Computed values

Within r²SCAN+U, rhombohedral Mn3MoO6 (R3, no. 146) is found to have a formation energy of -2.01 eV/atom.
Within r2SCAN, cubic CoFeGe2 (Pm-3m, no. 221) is found to have a formation energy of 0.19 eV/atom.
Within HSE06, monoclinic AsRb3S2SeTe (P21/c, no. 14) is found to have a formation energy of -0.89 eV/atom.
Within r2SCAN, monoclinic Al3Mn13Ti8 (C2/m, no. 12) is found to have a formation energy of -0.18 eV/atom.
tetragonal NaPdZn (P4/nmm, no. 129) was studied in r2SCAN, where its formation energy equals -0.39 eV/atom.
WAsO4 (P21) was studied in r²SCAN+rVV10, where its formation energy equals -1.88 eV/atom.
L12 Fe3Ga was studied in r2SCAN, where its formation energy equals -0.13 eV/atom.
Within r2SCAN, trigonal Cu2O3Ta (P-31m, no. 162) is found to have a formation energy of -1.66 eV/atom.